Relaxed structures from a DFT study of Fe on Mg's site in MgO (Fm-3m)

They can include metastable forms, forms that only their symmetry keeps from distorting, and reference structures, such as a clean host or a free molecule. Many lattices were held, and may come from another functional. Learned potentials proposed many of the starting structures, and made any amorphous part.

A supercell with the defect (1 Fe, 79 Mg and 80 O atoms, charge +1, net moment 5 μB), relaxed in HSE06:
160
Lattice="4.2038 8.4076 -8.4076 8.4076 8.4076 4.2038 8.4076 -8.4076 4.2038" pbc="T T T"
Mg 4.204 6.286 -6.287
O 6.3 6.311 -6.312
Mg 6.325 8.408 -6.287
O 8.413 2.094 -4.204
Mg 10.49 2.122 -4.204
O 2.102 4.204 -4.204
Mg 4.203 4.201 -4.201
O 6.304 4.204 -4.205
Mg 8.405 4.207 -4.204
O 10.517 4.199 -4.204
O 4.204 6.313 -4.209
Mg 6.308 6.303 -4.201
O 8.407 6.306 -4.207
Mg 10.509 6.309 -4.204
O 6.297 8.408 -4.21
Mg 8.411 8.408 -4.203
O 10.507 8.408 -4.207
O 8.407 10.509 -4.207
Mg 10.509 10.506 -4.205
O 10.517 12.617 -4.204
O 12.611 0 -2.157
Mg 6.306 0 -2.102
O 8.414 0 -2.11
Mg 10.491 0 -2.083
O 2.095 2.096 -2.096
Mg 4.207 2.104 -2.104
O 6.306 2.101 -2.102
Mg 8.405 2.104 -2.1
O 10.516 2.096 -2.108
Mg 12.611 2.121 -2.083
O 14.707 2.096 -2.108
O 4.202 4.203 -2.1
Mg 6.306 4.204 -2.102
O 8.409 4.204 -2.103
Mg 10.507 4.207 -2.1
O 12.611 4.199 -2.11
Mg 14.715 4.208 -2.1
O 6.306 6.307 -2.102
Mg 8.408 6.304 -2.105
O 10.508 6.306 -2.102
Mg 12.611 6.309 -2.101
O 14.713 6.305 -2.101
Mg 6.306 8.408 -2.102
O 8.406 8.408 -2.106
Mg 10.51 8.408 -2.106
O 12.609 8.408 -2.1
Mg 14.709 8.408 -2.103
O 16.821 8.408 -2.093
Mg 8.408 10.511 -2.106
O 10.508 10.51 -2.102
Mg 12.611 10.506 -2.101
O 14.713 10.51 -2.101
Mg 10.507 12.608 -2.1
O 12.611 12.617 -2.11
Mg 14.715 12.608 -2.099
Mg 6.309 -2.103 0
O 8.41 -2.102 -0.001
Mg 10.508 -2.104 0.004
Fe 0.001 0 -0.001
O 2.047 0 0
Mg 4.229 0 0
O 6.31 0 -0.002
Mg 8.407 0 0.003
O 10.519 0 -0.006
Mg 12.611 0 0.025
Mg 2.121 2.122 0
O 4.199 2.094 0
Mg 6.309 2.103 0
O 8.41 2.101 -0.001
Mg 10.508 2.104 0.004
O 12.611 2.094 -0.005
Mg 14.715 2.104 0.003
Mg 4.207 4.207 0
O 6.307 4.204 0.001
Mg 8.408 4.201 -0.003
O 10.509 4.204 0
Mg 12.611 4.207 0.003
O 14.712 4.203 -0.001
Mg 16.812 4.201 0
Mg 6.304 6.303 -0.003
O 8.408 6.313 0.005
Mg 10.511 6.304 -0.003
O 12.608 6.306 0.001
Mg 14.71 6.304 0
O 16.82 6.313 0
Mg 18.898 6.286 0
Mg 8.408 8.408 -0.026
O 10.5 8.408 0.006
Mg 12.612 8.408 -0.003
O 14.709 8.408 0.002
Mg 16.79 8.408 0
O 18.972 8.407 0
Mg 10.511 10.511 -0.004
O 12.609 10.509 0.001
Mg 14.71 10.511 0
O 4.204 -4.204 2.102
Mg 6.304 -4.2 2.1
O 8.408 -4.209 2.11
Mg 10.512 -4.2 2.1
Mg 4.207 -2.104 2.104
O 6.306 -2.102 2.101
Mg 8.408 -2.098 2.101
O 10.51 -2.102 2.102
Mg 12.611 -2.103 2.106
O 4.198 0 2.093
Mg 6.31 0 2.103
O 8.41 0 2.1
Mg 10.509 0 2.106
O 12.613 0 2.106
Mg 4.207 2.104 2.104
O 6.306 2.102 2.101
Mg 8.408 2.098 2.101
O 10.511 2.102 2.102
Mg 12.611 2.103 2.106
O 14.713 2.101 2.102
O 4.204 4.204 2.102
Mg 6.304 4.2 2.1
O 8.408 4.209 2.109
Mg 10.512 4.2 2.1
O 12.61 4.204 2.103
Mg 14.713 4.204 2.102
O 16.817 4.204 2.1
O 6.312 6.312 2.108
Mg 8.408 6.285 2.083
O 10.503 6.312 2.108
Mg 12.614 6.303 2.1
O 14.713 6.307 2.102
Mg 16.812 6.303 2.104
O 18.923 6.311 2.096
Mg 10.529 8.408 2.082
O 12.605 8.408 2.11
O 8.407 8.408 2.157
O 8.407 -6.361 4.204
Mg 8.408 -4.177 4.204
O 10.502 -4.209 4.204
O 8.408 -2.099 4.204
Mg 10.51 -2.098 4.205
O 12.612 -2.102 4.207
Mg 8.408 0 4.204
O 10.511 0 4.206
Mg 12.608 0 4.203
O 14.722 0 4.21
O 8.408 2.099 4.204
Mg 10.51 2.098 4.205
O 12.612 2.102 4.207
Mg 14.711 2.105 4.201
O 16.815 2.094 4.209
Mg 8.408 4.178 4.204
O 10.502 4.209 4.204
Mg 12.614 4.201 4.204
O 14.715 4.203 4.205
Mg 16.815 4.207 4.201
Mg 10.529 6.286 4.204
O 12.606 6.313 4.204
O 8.408 6.36 4.204
Mg 12.608 -2.104 6.304
Mg 14.694 0 6.286
Mg 12.608 2.104 6.304
O 14.719 2.096 6.312
Mg 16.815 2.122 6.286
